Simulation summary

Task: estimate the HSE06 result for Sr2Al3GaSe8 (space group Pm, monoclinic).
Answer: average distance from the Sr site to its 8 nearest neighbors 3.287 Å